r2SCAN meta-GGA gives the neutral molybdenum vacancy (site 2 of 4) in Mo15Co (Pm-3m, No. 221) (32-atom host supercell) an average outward movement of the atoms coordinating the defect site of -0.016 Å and a largest displacement magnitude among host-lattice atoms of 0.026 Å.